First-principles data

We ran r²SCAN+rVV10 on the etch step *W + *OH + HBr(g) → *W-Br + H2O(g) (HBr turning OH into H2O; once the site has reacted with 1 HBr) on (2×1)-O/W(110) with ½ ML O in threefold hollow sites (1.13 nm² slab cell) (remark: other bonds change too) and found that its r(W–Br) for the newly formed bond, product is 2.63 Å.
We ran DD-r²SCAN on substitutional arsenic on the gallium site in gallium phosphide (spin magnetic moments of 1 and 0 μB in charge states +1 and 0, respectively) (remark: such values missed their lab check) and found that its 0 K emission peak width (FWHM) for capture of a CBM electron by the +1 charge state is 0.18 eV and its FWHM at 0 K of the luminescence from hole capture by a centre of charge 0 is 0.17 eV.